Task: estimate the ωB97M-V/SMD//B3LYP-D4 result for the aqueous cleavage of the Si-O bond of SiH(SiH3)2-OH (a cluster model of silicon) by F⁻ (3 further explicit waters, etchant at 1 mol/L, associative path) (remark: this method missed its lab check).
Answer: relative Gibbs energy of the intermediate adduct (25 °C, separated reactants taken as zero) 29.2 kJ/mol and ΔG of the product complex vs. separated reactants (25 °C) 87.4 kJ/mol